rhodium adatom on the Al termination of CsCl-type RhAl(210), most stable termination, unreconstructed
functional: r2SCAN + transition-state theory with r2SCAN vibrations
remark: this method missed its lab check on pure metals' adatoms; a lower path may exist; uses lower magnetic states in which it wasn't relaxed
log10 of the defect's own diffusion coefficient in cm²/s at 300 °C (across [001]): -23.0
log10 of the surface mass-transport diffusivity δD in cm³/s at 100 °C (across [001], stoichiometric crystal): -50.5
log10 of the surface mass-transport diffusivity δD in cm³/s at 300 °C (across [001], stoichiometric crystal): -35.7
log10 of the surface mass-transport diffusivity δD in cm³/s at 400 °C (across [001], stoichiometric crystal): -31.6

cubic AlOs [Pm-3m], Al vacancy
functional: r2SCAN + transition-state theory with r2SCAN vibrations
remark: this method missed its lab check on diffusion in compounds; its lowest form is Os vacancy plus Os on Al's site; uses lower magnetic states in which it wasn't relaxed
log10 of the defect's own diffusion coefficient in cm²/s at 300 °C: -29.4

tetragonal ZrAl3 [I4/mmm], Zr self-interstitial, ZrAl3 prototype, tI16
functional: PBEsol + transition-state theory with r2SCAN vibrations
remark: the same calculation in r2SCAN missed its lab check on diffusion in compounds; its lowest form is Zr on Al's site plus Al interstitial
log10 of the defect's own diffusion coefficient in cm²/s at 300 °C (in the basal plane): -15.9

monoclinic Mo3Al8 [C2/m], Al_Mo-V_Mo pair, cell_angle_beta 101
functional: r2SCAN + transition-state theory with r2SCAN vibrations
remark: this method missed its lab check on diffusion in compounds; a lower path may exist; uses lower magnetic states in which it wasn't relaxed
log10 of the defect's own diffusion coefficient in cm²/s at 300 °C (along b): -36.6

tetragonal NbAl3 [I4/mmm], aluminum–niobium divacancy, tetragonal D0_22-ordered, space group I4/mmm (No. 139)
functional: PBEsol + transition-state theory with r2SCAN vibrations
remark: the same calculation in r2SCAN missed its lab check on diffusion in compounds; a lower path may exist
log10 of the defect's own diffusion coefficient in cm²/s at 300 °C (in the basal plane): -23.8

monoclinic AlCu [C2/m], Cu_Al-V_Al pair, cell_angle_beta 125
functional: RPBE + transition-state theory with r2SCAN vibrations
remark: the same calculation in r2SCAN missed its lab check on diffusion in compounds; its lowest form is Cu vacancy plus 2 × Cu on Al's site; a lower path may exist
log10 of the defect's own diffusion coefficient in cm²/s at 300 °C (along a): -12.1

orthorhombic ZrSi2 [Cmcm], Si self-interstitial
functional: r2SCAN + transition-state theory with r2SCAN vibrations
remark: this method missed its lab check on diffusion in compounds
log10 of the defect's own diffusion coefficient in cm²/s at 300 °C (along b): -11.8

the Hf adatom on Al/Hf-terminated CrB-type HfAl(001), ideal cut
functional: r2SCAN + transition-state theory with r2SCAN vibrations
remark: this method missed its lab check on pure metals' adatoms; its lowest form is Hf on Al's site plus Al adatom; a lower path may exist; uses lower magnetic states in which it wasn't relaxed; this ideal face wouldn't be stable in equilibrium
log10 of the defect's own diffusion coefficient in cm²/s at 300 °C (across [100]): -22.3

orthorhombic CaSi [Cmcm], Si_Ca-V_Ca pair
functional: PBEsol + transition-state theory with r2SCAN vibrations
remark: the same calculation in r2SCAN missed its lab check on diffusion in compounds; a lower path may exist
log10 of the defect's own diffusion coefficient in cm²/s at 300 °C (along c): -9.2

RhSi [Pnma], interstitial Si
functional: PBEsol + transition-state theory with r2SCAN vibrations
remark: the same calculation in r2SCAN missed its lab check on diffusion in compounds
log10 of the defect's own diffusion coefficient in cm²/s at 300 °C (along c): -5.6

Hf2Si [I4/mcm], Si vacancy
functional: PBEsol + transition-state theory with r2SCAN vibrations
remark: the same calculation in r2SCAN missed its lab check on diffusion in compounds; a lower path may exist
log10 of the defect's own diffusion coefficient in cm²/s at 300 °C (in the basal plane): -55.0

V_Si on Si-terminated C54-TiSi2(111), ideal cut, with a the shortest axis and c the longest
functional: RPBE + transition-state theory with r2SCAN vibrations
remark: the same calculation in r2SCAN missed its lab check on pure metals' adatoms; another, rearranged cut of this plane is lower; the path runs obliquely to this direction
log10 of the defect's own diffusion coefficient in cm²/s at 300 °C (along [-110]): -13.0
log10 of the surface mass-transport diffusivity δD in cm³/s at 100 °C (along [-110], stoichiometric crystal): -33.8
log10 of the surface mass-transport diffusivity δD in cm³/s at 300 °C (along [-110], stoichiometric crystal): -26.0
log10 of the surface mass-transport diffusivity δD in cm³/s at 400 °C (along [-110], stoichiometric crystal): -23.8

TiSi [Pnma], Si on Ti's site paired with one Ti vacancy
functional: r2SCAN + transition-state theory with r2SCAN vibrations
remark: this method missed its lab check on diffusion in compounds; its lowest form is 2 × Ti vacancy plus Si interstitial; a lower path may exist; uses lower magnetic states in which it wasn't relaxed
log10 of the defect's own diffusion coefficient in cm²/s at 300 °C (along c): -25.9

Re2Al [I4/mmm], Al on Re's site paired with one Re vacancy
functional: PBEsol + transition-state theory with r2SCAN vibrations
remark: the same calculation in r2SCAN missed its lab check on diffusion in compounds
log10 of the defect's own diffusion coefficient in cm²/s at 300 °C (in the basal plane): -22.9

hexagonal TaSi2 [P6_222], Si self-interstitial
functional: PBEsol + transition-state theory with r2SCAN vibrations
remark: the same calculation in r2SCAN missed its lab check on diffusion in compounds
log10 of the defect's own diffusion coefficient in cm²/s at 300 °C (in the basal plane): -5.6

Al adatom on Al-terminated Cmmm Al2Ti(001), most stable ideal termination, axes chosen so that a < b
functional: r2SCAN + transition-state theory with r2SCAN vibrations
remark: this method missed its lab check on pure metals' adatoms; this ideal face wouldn't be stable in equilibrium
log10 of the defect's own diffusion coefficient in cm²/s at 300 °C (along [100]): -7.7